DFT results

Within RPBE//rev-vdW-DF2, CCCHCC adsorbed on the ScSi (010) face terminated by scandium and silicon (c axis shortest, b axis longest) (remark: the same calculation in rev-vdW-DF2 missed its lab check) is found to have a reaction energy of formation from gaseous CH4 and gaseous H2 of 8.88 eV.
HfO2 (polar orthorhombic, No. 29) doped with Sc and Nb on 12.5% and 12.5% of the cation sites respectively (σ = 0, single SQS configuration, Hf24Sc4Nb4O64) was studied in r2SCAN (remark: not checked against measurements), where its Hill-averaged bulk modulus equals 200 GPa and its G_VRH equals 111 GPa.
Within PBE0-D3(BJ), the gas-phase reaction Zn(acac)2(NHMe2) → Zn(acac)2 + HNMe2 (acac: acetylacetonato) is found to have a d(Zn-N) to the leaving ligand in the reactant of 2.112 Å, a Σ(Wiberg-Mayer bond orders) to the leaving ligand of 0.18, an inverse compliance constant of the breaking bond of 79 N/m, a QTAIM charge of the leaving ligand in the reactant of 0.12 e and a vertical electronic dissociation energy (unrelaxed fragments) of 119 kJ/mol.
Within r2SCAN on HSE06 geometries, Fe_i in sapphire (Al2O3) (charge +1, spin 3/2, about Ci symmetry, nucleus: O with 4 Al at 1.88 to 2.04 Å and 1 Fe at 2.06 Å, 2.06 Å from the atom with the most spin, mean of 4 alike) is found to have a ¹⁷O C_Q of 1.52 MHz and a spin density integrated over the atom's Voronoi cell of 0.047 electrons.
Within r2SCAN+rVV10, Ta_Zn in cubic ZnTe (space group F-43m) (remark: the spin is unsure) is found to have a number of unpaired electrons in the +2 charge state of 1, a number of unpaired electrons in the +1 charge state of 2, a number of unpaired electrons in the 0 charge state of 3, a number of unpaired electrons in the -1 charge state of 2, a m_loc(Ta), q = +2, PAW-sphere projection of 0.71 Bohr magnetons and a m_loc(Ta), q = +1, PAW-sphere projection of 1.29 Bohr magnetons.
Within RPBE//r2SCAN+rVV10, the etch step *GaCl2 + *N + HF(g) + HF(g) → *GaCl2-F + *N-H + HF(g) (HF splitting its H-F bond over GaCl2 and N, with a second HF as the proton's relay) on GaN(0001), with three Cl for every four top Ga atoms (surface unit cell of 1.05 nm²) (remark: not checked against measurements; a higher saddle may lie on the way; other bonds change too; the polar slab has an unscreened field; the product isn't quite the equation's; the saddle covers only a later part of the step; the saddle covers only part of the step) is found to have a backward barrier from an intermediate of 0.79 eV.
Within scalar-relativistic CCSD(T), an isolated pair of neutral P and Br atoms (lowest electronic state found, head-on collision, by centre-of-mass energy) (remark: not checked against measurements) is found to have a r_min at 1000 eV of 0.512 Å.
Within B3LYP-D4/C-PCM, the first intermediate in the aqueous cleavage of the Si-O bond of Si(OH)F2-OSi(OH)3 (a cluster model of SiO2) by HF2⁻ with NH4⁺ (3 further explicit waters, etchant at 1 mol/L, its parts already together, associative path; at this point: adduct) is found to have a Si-O bond distance (bond to the leaving group) of 1.651 Å.
HN(CH3)2 adsorbed on HfN(100) exposing both Hf and N atoms was studied in RPBE//rev-vdW-DF2 (remark: the same calculation in rev-vdW-DF2 missed its lab check; the program warned about an electronic state), where its binding energy to the surface (negative if bound) equals -0.36 eV and its E_f [CH4(g)/NH3(g)/H2(g) reference] equals 1.83 eV.
Within r2SCAN+rVV10, wurtzite AlN co-doped with Zn (25% of cation sites) and Zr (25% of cation sites) (stress-free, single Al24Zn12Zr12N48 special quasirandom structure, lowest-barrier path found without constraints for polarization reversal in 48 formula units) (remark: not checked against measurements) is found to have a polarisation switching barrier of 61.3 meV per formula unit.
Within CCSD(T)//ωB97X-D3(BJ), dissociative electron capture by gaseous In(NH2)3 to form the In(NH2)2⁻ anion and neutral NH2 (remark: not checked against measurements) is found to have a 0 K thermochemical limit for the reaction of 1.21 eV.
Within PBEsol, Sn_Zn in zincite (ZnO) (net charge +2 e) is found to have a Sn-O bond length (3 nearest O atoms) of 1.98 Å, a Sn–O stretching force constant for the 3 nearest O neighbors of 14.6 eV/Å², a d(Sn–O) for the 4th nearest O atom of 2.00 Å and a Sn–O stretching force constant for the 4th nearest O atom of 13.5 eV/Å².
One impact of a neutral 6.8 eV Xe atom on pristine Pt(111) (angle to normal: 45°, impact parameters: 1.71 Å and 0.47 Å (two top-layer Pt atoms), slab temperature: 0 K, depth origin: topmost host atom, positive downward) was studied in r2SCAN molecular dynamics (remark: one trajectory, not a mean), where its E_k(slab) after 112.7 fs equals 0.33 eV, its E_k(slab) after 134.2 fs equals 1.10 eV, its E_k(slab) after 188.1 fs equals 0.98 eV, its E_k(slab) after 238.8 fs equals 0.72 eV, its E_k(slab) after 289 fs equals 0.92 eV and its E_k(slab) after 339.5 fs equals 1.16 eV.
Within r2SCAN, an extra Rb atom in fluorosilicate glass (SiOF) with 7% F (charge +1, mean over cells' lowest sites) (remark: this method missed its lab check; the glass is a bond-switching model) is found to have a first-neighbour distance of the Rb atom of 2.90 Å.
Within PBEsol on r2SCAN+rVV10 geometries, anatase TiO2 ((112) film at +1% biaxial strain, space group C2/c, the ideal anatase cell's axes a ≤ b) (remark: this method missed its lab check) is found to have an a-axis high-frequency permittivity ε_∞ of 6.88, a bb component of the electronic dielectric tensor of 6.88 and an ε_∞ (E ∥ c) of 6.31.
A Ga atom (bonded to 4 O; 3.00 Å from the defect) at interstitial H (charge -1; as a hydroxyl; nearest metals Zn at 2.4 Å, In at 2.7 Å, Ga at 3.0 Å, Zn at 3.4 Å and Zn at 4.0 Å) in amorphous InGaZnO4 of low density (4.75 g/cm³) was studied in HSE06 on r2SCAN geometries (remark: such values missed their lab check; a learned potential made the glass; metals trap two of the electrons, and in HSE06 such forms are almost never as stable as charge +1; includes a lasting rearrangement of the glass), where its ⁷¹Ga quadrupole coupling constant (C_Q) equals -24.1 MHz.